Computed values

Compound	Case	Method	Remark	Result
amorphous Al2O3 between W(110) electrodes with 6.2 more O per nm²	O atom (bonded to 3 Al at 1.75 to 1.83 Å; 3.3 Å into the amorphous Al2O3 from the electrode's outer plane) in a stack	PBEsol ΔSCF on r2SCAN geometries	atoms' shifts narrowly missed their lab check; one small model of the interface; the stack has a lower, rebuilt form; the shift's zero is unsure by a few tenths of an eV	core-level O 1s binding-energy shift (relative to the mean line 3 to 5.5 Å from the metal in the amorphous Al2O3) -0.02 eV; initial-state part of the O 1s shift (relative to the mean line 3 to 5.5 Å from the metal in the amorphous Al2O3) 0.20 eV; final-state (screening) part of the O 1s shift (relative to the mean line 3 to 5.5 Å from the metal in the amorphous Al2O3) -0.22 eV
alpha-quartz silica	Sc_Si defect, charge -1, atom: O with 1 Si at 1.58 Å and 1 Sc at 1.95 Å, 1.9 Å from the defect	HSE06 ΔSCF on r2SCAN geometries	such values missed their lab check	core-level O 1s binding-energy shift (relative to the perfect crystal) -2.79 eV